Simulation summary

[r2SCAN] Ag2Au [I4/mmm]: plasma frequency = 8.53 eV, vF,rms = 13.5 ×10⁵ m/s, ρ0λ product = 9.39 ×10⁻¹⁶ Ω m², ωp,min = 8.07 eV, maximum plasma energy ħω_p = 8.76 eV, figure of merit ρλ along the optimal transport axis = 8.85 ×10⁻¹⁶ Ω m²